{"formula": "trigonal Ga2SeS", "sg": "P3m1", "case": "Br substitutional on S (Br_S) (site 4 of 4), 1 in 12", "xc": "PBE+D3(BJ)", "remark": "doubtful: the moment doesn't fit the electron count, so bands are partly filled on this k-mesh", "net μ_spin per cell [μB]": 0.500, "highest spin moment of any atom [μB]": 0.030}
{"formula": "trigonal TiSi5C6", "sg": "P3m1", "case": "B substitutional on C (B_C) (site 1 of 6), 16.7% B", "xc": "r²SCAN", "net μ_spin per cell [μB]": 1, "highest spin moment of any atom [μB]": 0.475}
{"formula": "rhombohedral TiSiC2", "sg": "R3m", "case": "N substitutional on C (N_C) (next to 1 Si and 3 Ti), 1 in 14", "xc": "MS2", "remark": "doubtful: the moment doesn't fit the electron count, so bands are partly filled on this k-mesh", "net μ_spin per cell [μB]": 0.842, "highest spin moment of any atom [μB]": 0.086}
{"formula": "BiSbTe3", "case": "Sn substituting for Bi in a sheet, 1 in 4", "xc": "GGA-PBE", "remark": "doubtful: the moment doesn't fit the electron count, so bands are partly filled on this k-mesh", "net μ_spin per cell [μB]": 0.777, "highest spin moment of any atom [μB]": 0.098}
{"formula": "Ge-I", "case": "neutral interstitial Ge (Ge_i), 32-atom cell", "xc": "SCAN", "remark": "doubtful: the moment doesn't fit the electron count, so bands are partly filled on this k-mesh", "net μ_spin per cell [μB]": 1.107, "highest spin moment of any atom [μB]": 0.075}
{"formula": "monoclinic Al4GeO8", "sg": "C2/m", "case": "neutral missing Al atom (v_Al) (4-fold site), 26-atom cell", "xc": "LDA", "net μ_spin per cell [μB]": 3, "highest spin moment of any atom [μB]": 0.564}
{"formula": "hexagonal BaBe3O4", "sg": "P-62c", "case": "Cl substitutional on O (Cl_O) (5-fold site), 1 in 32", "xc": "GGA-PBE", "net μ_spin per cell [μB]": 1, "highest spin moment of any atom [μB]": 0.035}
{"formula": "SnSiC2", "sg": "P3m1", "case": "P substituting for Si (site 1 of 2), 1 in 8", "xc": "HSE", "remark": "doubtful", "net μ_spin per cell [μB]": 0.500, "highest spin moment of any atom [μB]": 0.012}